{"formula": "NaLiCdTiO4", "sg": "I-4", "xc": "DFT-r2SCAN", "remark": "doubtful: the cell and its end members may not have kept one structure", "E_mix (ref. Na₂CdTiO₄ and Li₂CdTiO₄, both I4̄) [meV/atom]": -3.244}
{"formula": "LiCd₂AlSe₄", "sg": "I4̄, No. 82", "case": "at 2 gigapascals", "xc": "DSH", "theoretical electronic band gap [eV]": 3.4}